With r²SCAN+rVV10, we obtain for a polar o-phase (Pca21) ZrO$_{2}$ (101) film with 4 layers of metal ions and vacuum on both sides (polar axis c, with 3 H2O taken up on each face and 1 × (H⁺ taken off on the positive face and H⁺ added on the negative face) per 37 Å² cell) (remark: not checked against measurements; sensitive to the arrangement of H; the k-mesh can miss a band edge) an electron affinity χ of the positively poled surface, referenced to the bulk conduction band minimum of 1.17 eV and a bulk-referenced electron affinity (negative polarization face) of 1.53 eV.